Calculated properties

Task: estimate the PBEsol result for tetragonal AuCu3Pt2 (P4/mmm).
Answer: average volume per atom 13.5 Å^3/atom